First-principles data

Formula  Symmetry  Theory  Net moment [μB per atom]
tetragonal Sn5Fe10Nb3Ti2  #139  DFT-r2SCAN  0.00